GaInAuAgTe3Se (P1, triclinic) (temperature: 900, bands: hse06, carriers: holes, doping: 19) was studied in strained cells' stresses (r2SCAN), where its longitudinal modulus C_L as entered in AMSET equals 54 GPa.